Simulation summary

| crystal | symmetry | method | vF,rms [×10⁶ m/s] | ω_log [meV] | ħω̄_2 [meV] | λ⟨ω²⟩ [meV²] | phonon energy at 50% of the integrated e-ph coupling strength λ [meV] | high-energy cut-off of the phonon spectrum [meV] |
|---|---|---|---|---|---|---|---|---|
| YNi2GaSi | P4/nmm | DFT-r2SCAN | 0.49 | 16 | 21 | 190 | 16 | 46 |
| bcc rubidium | - | DFT-r2SCAN | 0.79 | 3.7 | 4.4 | 1.9 | 4.5 | 6 |
| ScHfN2 | P4/mmm | PBEsol + SOC | 0.98 | 38 | 48 | 900 | 40 | 75 |
| Mo3NiB3 | Cmcm | DFT-r2SCAN | 0.41 | 32 | 41 | 580 | 27 | 84 |
| SrYPt2As2 | P6_3/mmc | PBEsol + SOC | 0.57 | 10 | 13 | 76 | 9.2 | 30 |
| Zr2GaC | R-3m | DFT-r2SCAN | 0.62 | 16 | 29 | 300 | 17 | 72 |
| NiAs-type platinum monobismuthide | - | PBEsol + SOC | 0.86 | 7.9 | 9.3 | 45 | 7.5 | 22 |
| IrPdB | Fdd2 | DFT-r2SCAN | 0.36 | 14 | 25 | 240 | 13 | 89 |
| BaNiZn2 | Cmcm | DFT-r2SCAN | 0.51 | 11 | 13 | 75 | 11 | 28 |
| LiRh3 | Imm2 | DFT-r2SCAN | 0.52 | 19 | 21 | 180 | 20 | 54 |
| Ba2NiSi3 | P-62m | DFT-r2SCAN | 0.40 | 14 | 22 | 190 | 12 | 60 |
| NiPdAs | P-62m | DFT-r2SCAN | 0.37 | 10 | 14 | 99 | 10 | 33 |
| Sr2PdAu3Al4 | P-4m2 | PBEsol + SOC | 0.55 | 9.3 | 16 | 130 | 8.4 | 36 |
| Nb3B4 | Immm | DFT-r2SCAN | 0.71 | 36 | 46 | 760 | 30 | 94 |
| AgAuZn2 | Fm-3m | DFT-r2SCAN | 1.49 | 8.0 | 11 | 56 | 7.6 | 22 |
| La3Te2S | P-3m1 | DFT-r2SCAN | 0.49 | 10 | 13 | 71 | 10 | 30 |
| Zr2InN | R-3m | DFT-r2SCAN | 0.50 | 22 | 30 | 400 | 21 | 63 |
| Ba2Mg17 | R-3m | DFT-r2SCAN | 0.44 | 17 | 20 | 140 | 19 | 37 |
| Y2AgAu3Al4 | P-4m2 | PBEsol + SOC | 0.61 | 12 | 18 | 140 | 12 | 44 |
| Hf2Zn | I4/mmm | DFT-r2SCAN | 0.46 | 12 | 14 | 89 | 12 | 22 |
| YNi2Si2 | I4/mmm | DFT-r2SCAN | 0.48 | 21 | 26 | 270 | 19 | 48 |
| Hf2Ni | I4/mcm | PBEsol + SOC | 0.16 | 10 | 13 | 77 | 11 | 29 |
| Sc3NiPt2In3 | P-62m | PBEsol + SOC | 0.35 | 12 | 17 | 140 | 13 | 31 |
| Ti6C2N | P42/mnm | DFT-r2SCAN | 0.35 | 32 | 40 | 590 | 30 | 86 |